First-principles data

wurtzite ZnO, (Ag_Zn + Ga_Zn) complex, charge +1, spin 1/2, about C1 symmetry, nucleus: Ag with 4 O at 2.08 to 2.43 Å, part of the defect and with the most spin by DD-PBE0 on HSE06 geometries (remark: transition-metal guests' couplings missed their lab check; the orbital term is left out, and may be large) → isotropic component of the silver-107 hyperfine tensor 76.8 MHz, b(¹⁰⁷Ag) (A∥ = a + 2b) 27.7 MHz